DFT results

When Ga3LaNi (I4mm, no. 107) is calculated with r2SCAN, the shear modulus is 48.2 GPa and the E is 123 GPa.
We ran r2SCAN+U on Rb5Mn6F17 (Immm) and found that its shear modulus is 29 GPa and its E is 74 GPa.
When C2CaO6Sr (P-1, no. 2) is calculated with r2SCAN, the shear modulus is 27 GPa and the E is 71 GPa.
We ran r2SCAN+rVV10 on Ba2ThP2S (P63/mmc) and found that its shear modulus is 34.1 GPa and its E is 86.2 GPa.
When full-Heusler AuBiSr2 (NM calculation) is calculated with r2SCAN+rVV10, the shear modulus is 24 GPa and the E is 59 GPa.
We ran r2SCAN on hexagonal europic chloride and found that its shear modulus is 18 GPa and its E is 45 GPa.
We ran r2SCAN on GdMg2N2 (P-3m1, no. 164) and found that its shear modulus is 80 GPa and its E is 197 GPa.
When fcc ruthenium monohydride is calculated with PBE, the shear modulus is 166 GPa and the E is 414 GPa.
We ran r2SCAN on AlB2Mg2 (P-6m2, no. 187) and found that its shear modulus is 53 GPa and its E is 132 GPa.
We ran PBE on Ge2O7Sr3 (I4/mmm, no. 139) and found that its shear modulus is 83.6 GPa and its E is 207 GPa.
We ran r2SCAN on CuS2Sc (R3m, no. 160) and found that its shear modulus is 35.8 GPa and its E is 94.8 GPa.
When thallous nitrite (P3121, no. 152) is calculated with r2SCAN+rVV10, the shear modulus is 12 GPa and the E is 31 GPa.
When Ag2PdO2 (Immm) is calculated with r2SCAN, the shear modulus is 20 GPa and the E is 57 GPa.
When EuGePtZn2 (I4mm, no. 107) is calculated with r2SCAN, the shear modulus is 33 GPa and the E is 87 GPa.
When TiTa2C3 (P63/mmc) is calculated with r2SCAN, the shear modulus is 210 GPa and the E is 511 GPa.
When europium monosilicide (Cmcm, no. 63) is calculated with r2SCAN, the shear modulus is 37.7 GPa and the E is 92 GPa.
When ZrCoB4 (Cmmm) is calculated with r2SCAN, the shear modulus is 184 GPa and the E is 443 GPa.
When Rb3Na2H5 (Immm) is calculated with r2SCAN, the shear modulus is 10.7 GPa and the E is 26 GPa.
When KIn(SO4)2 (R-3) is calculated with r2SCAN, the shear modulus is 22.5 GPa and the E is 52 GPa.
We ran PBE on Be5Fe (F-43m, no. 216) (NM calculation) and found that its shear modulus is 108 GPa and its E is 261 GPa.
We ran r2SCAN on LaAuGa3 (I4mm) and found that its shear modulus is 40.2 GPa and its E is 105 GPa.
We ran PBE on CuGe2LaPt (P4/nmm, no. 129) and found that its shear modulus is 43.1 GPa and its E is 114 GPa.
When Sr3O2Cl2 (R-3m) is calculated with r2SCAN+rVV10, the shear modulus is 19 GPa and the E is 47 GPa.
When NiPtSi (P-62m, no. 189) is calculated with r2SCAN, the shear modulus is 68.1 GPa and the E is 186 GPa.